Compound; Case; Functional; Remark; Ground-state partial charge on Ir from Bader analysis [e]; q_Bader(Ir) with the core hole (hole charge included) [e]
Ir(111)-(2×2) with 0.25 ML of O in fcc sites; "surface Ir atom (bonded to H, O and 9 Ir; 1.2 Å below the adsorbate-free surface's top heavy atom; one of 2 alike) beside reacted SiH3(NMe2) (split into C2H7NSi (on Ir and O), H (on Ir) and OH (with O from the slab, with no bond to the surface)), adsorption density 0.98 nm⁻²"; r2SCAN on r2SCAN+rVV10 geometries; other products may be lower; 0.23; 0.07